Compound & Space group & Theory & Remark & Result \\
\hline
orthorhombic CaCoIn$_4$ & Pmma, no. 51 & r²SCAN & - & mean Bader charge (Ca) 1.36 e; mean Bader charge (Co) -0.60 e; mean Bader charge (In) -0.19 e \\
orthorhombic La$_2$AuZnGe$_2$ & Pmm2, no. 25 & r²SCAN & metallic, and in good metals electrons carry most of the heat & bulk over shear modulus 1.65; longitudinal sound speed 4.30 km/s; transverse sound speed 2.49 km/s; mean sound speed 2.76 km/s; Debye temperature 286 K; minimum lattice thermal conductivity 0.63 W/(m K) \\
monoclinic W$_2$P$_3$ & C2/m, no. 12 & r²SCAN & - & mean Bader basin volume (W) 13.7 Å³; mean Bader basin volume (P) 16.8 Å³ \\
matlockite-type calcium chloride fluoride & - & r²SCAN & - & mean electron mass 0.67 m_e \\